Computed values

Compound  Symmetry  System  Method  Remark  Result
CsCu4S3 (cesium copper sulfide)  P4/mmm  Cu-site Mn, 1/16 substitution  LDA  -  density of states within about 0.4 eV of the Fermi energy 0.434 states/eV per atom; spin polarisation in the vicinity of the Fermi level 18.08 %; total spin magnetic moment of the cell 3.895 Bohr magnetons; highest spin moment of any atom 3.808 Bohr magnetons
ZrPtPd2  P4/mmm  Hf substituting for Zr, 1 in 8  PBEsol  doubtful: the average over energy may be far from the value at the Fermi level itself, and can even change the other way  density of states within about 0.4 eV of the Fermi energy 0.465 states/eV per atom
intermetallic YZrMo4  F-43m  neutral Y vacancy, cell size N_atoms = 24  PBEsol  -  density of states within about 0.4 eV of the Fermi energy 1.038 states/eV per atom
CrCu7  Fm-3m  neutral Cr-on-Cu antisite (next to 12 Cu), 32-atom cell  LDA  -  density of states within about 0.4 eV of the Fermi energy 0.492 states/eV per atom; spin polarisation in the vicinity of the Fermi level 2.59 %; total spin magnetic moment of the cell 19.77 Bohr magnetons; highest spin moment of any atom 3.176 Bohr magnetons
Sc3As2Te  P63/mmc  -  MS-PBEl  -  density of states within about 0.4 eV of the Fermi energy 0.285 states/eV per atom
Mg5Pt2  P-1  -  r2SCAN  -  density of states within about 0.4 eV of the Fermi energy 0.350 states/eV per atom
intermetallic Nb2MoNi  P4/mmm  Nb-site Ta, 1/16 substitution  r2SCAN+SOC  -  density of states within about 0.4 eV of the Fermi energy 0.820 states/eV per atom
intermetallic Ni8AgCu4Sn3  Pmmm  Ni-site Co (next to 2 Ag, 4 Cu, 4 Ni and 2 Sn), 1/16 substitution  r2SCAN  -  density of states within about 0.4 eV of the Fermi energy 0.507 states/eV per atom
Zr5Ge3 (zirconium germanide)  P63/mcm  Ge-site Si, 1/12 substitution  HSE06  -  density of states within about 0.4 eV of the Fermi energy 0.384 states/eV per atom
intermetallic TiV2  Fd-3m  Ti-site Nb, 1/8 substitution  SCAN  -  density of states within about 0.4 eV of the Fermi energy 2.011 states/eV per atom
Sr2MgIn7  P-4m2  Sn substituting for In (site 2 of 5), 1 in 28  PBEsol  -  density of states within about 0.4 eV of the Fermi energy 0.320 states/eV per atom
Rh3Cu3S8 (rhodium copper sulfide)  R-3m  -  HSE06  -  density of states within about 0.4 eV of the Fermi energy 0.479 states/eV per atom
Ba2TiNbO6 (barium titanium niobium oxide)  Fm-3m  neutral Ti interstitial, cell size N_atoms = 40  rev-vdW-DF2+U  -  density of states within about 0.4 eV of the Fermi energy 0.234 states/eV per atom
Ba3AlGaGeSi  Cc  -  BEEF-vdW  -  density of states within about 0.4 eV of the Fermi energy 0.467 states/eV per atom
Zr2V2CuAg3Ga8  Fmm2  -  HSE06  doubtful: the cells may be in different spin or electronic states, so their differences needn't come from the stated change  density of states within about 0.4 eV of the Fermi energy 0.412 states/eV per atom; mixing enthalpy with respect to P4mm ZrVCu2Ga4 and P4mm ZrVAg2Ga4 -0.363 meV atom⁻¹
intermetallic Ta2Co  I4/mcm  Co-site Si, 1/8 substitution  LDA  -  density of states within about 0.4 eV of the Fermi energy 0.948 states/eV per atom